Calculations on a neutral Mn vacancy in TiMnO3 (R3c) (40-atom cell) with LAK yield a net spin moment of the cell of 3 μB and a largest spin moment on one atom of 4.401 μB.

With GGA-PBE, we obtain for a neutral Si-site vacancy in HfSiC2 (R3m) (28-atom cell) a net spin moment of the cell of 2 μB and a largest spin moment on one atom of 0.126 μB.